Calculated properties

Formula & Symmetry & System & Functional & Remark & γ_surf [J/m²] \\
\hline
AgI & #139 & (103) face & r2SCAN+rVV10 & perhaps lowered by a distortion & 0.27 \\
K12BiNb3O16 & R3m & (02-21) surface & DFT-r2SCAN & - & 0.29 \\
Ge7Si & #215 & (310) face & DFT-r2SCAN & - & 1.22 \\
Sc2Ti19Al39 & Pmmm & (001) surface & DFT-r2SCAN & - & 1.43 \\